formula, symmetry, functional, N(E_F) [per eV per atom]
Ga4BiAs3, No. 215, r2SCAN+rVV10, 0.001
Zr4CoBi2, No. 140, r²SCAN, 0.46
YPt6Sn, No. 123, r²SCAN, 0.52
Pd8In2Ge, No. 71, r²SCAN, 0.35